First-principles data

## (112̄0)-oriented PbSnTe₂ surface (R3̄m), 6.7 Å film
GGA-PBE results
WF: 4.19 eV